Simulation summary

compound, space group, system, method, electron work function [eV]
NbNi2Zn3, P4/mmm, "(110) surface, 8.1 Å film", DFT-PBEsol, 4.56
Ru3CuAl8, Immm, "(010) surface, 4.2 Å film", r2SCAN+SOC, 3.70
ScTiIrNi, F-43m, "(110) surface, 6.6 Å film", hybrid DFT (HSE06), 3.99
PdNb2Te6, "C2/m, monoclinic", "isolated sheet, number of layers: 1", rVV10, 4.80
Ti2Al, P-62m, "(10-10) surface, 4.3 Å film", r2SCAN+D3(BJ)-ATM, 3.44
ScCrAs2, R-3m, "(11-20) surface, 3.8 Å film", DFT-PBEsol, 4.26
MgLa3Al, -, "film, in (001) orientation,, t_film ≈ 11 Å, surface ∥ parent {110}_tet", OFR2, 3.21
Ag4Cu, "I4/m, tetragonal", "(100) surface plane, film thickness 9.5 Å", r2SCAN+SOC, 4.04